| Formula | Case | Method | Quadrupole coupling eQVzz/h of ⁹¹Zr [MHz] | Field-gradient asymmetry η | Net spin on the atom (in its Voronoi cell) [electrons] | Net d spin on the atom (in its PAW sphere) [electrons] |
|---|---|---|---|---|---|---|
| m-ZrO2 | germanium–germanium complex (Ge(Zr)–Ge(Zr)), charge +1, spin 1/2, about Ci symmetry, nucleus: Zr with 7 O at 2.02 to 2.72 Å, 2.72 Å from the atom with the most spin, mean of 2 alike | DFT-HSE06 | -56.7 | 0.44 | -0.002 | -0.001 |